First-principles data

PuF3 [No. 194] by r²SCAN -> elastic shear modulus 42.0 GPa, modulus of elasticity 114 GPa, ν 0.36, calculated density 9.57 g/cm3, bulk modulus 132 GPa, Ranganathan–Ostoja-Starzewski anisotropy index 1.7 [lab value: density = 9.488 g/cm³]
CaYBi [No. 139] by r2SCAN+rVV10 -> elastic shear modulus 26.9 GPa, modulus of elasticity 66.6 GPa, ν 0.24, calculated density 5.90 g/cm3, bulk modulus 41.9 GPa, Ranganathan–Ostoja-Starzewski anisotropy index 0.17